{"formula": "adsorbate-free Cu(100)", "case": "surface Cu atom (bonded to 8 Cu, and to Zn of the adsorbate; level with the adsorbate-free surface's top heavy atom; one of 4 alike) beside the adsorbed product of the step ZnEt2 → ZnEt* + Et*, adsorbed at a surface density of 0.99 × 10¹⁴ per cm²", "xc": "r2SCAN on r2SCAN+rVV10 geometries", "remark": "the product may have lower forms", "ground-state Bader charge of Cu [e]": -0.05, "atoms-in-molecules (AIM) charge on Cu with the core vacancy present and its charge counted [e]": 0.42}